DFT results

- amorphous InGaZnO₄ quenched at 3 K/ps, In atom (bonded to 6 O at 2.11 to 2.39 Å), quenched, defect-free, sample ID 7: LAK on r2SCAN geometries (remark: such values missed their lab check, which had only other elements; a learned potential made the glass) quadrupole coupling C_Q of ¹¹⁵In 243 MHz